Simulation summary

CaBGeP (P4/nmm), (100)-oriented surface, film thickness 6.0 Å | DFT (PBEsol) | surface energy 0.83 J/m²
AlBN2 (P3m1), (11-20) surface, 8.6 Å film | DFT (PBEsol) | surface energy 1.11 J/m²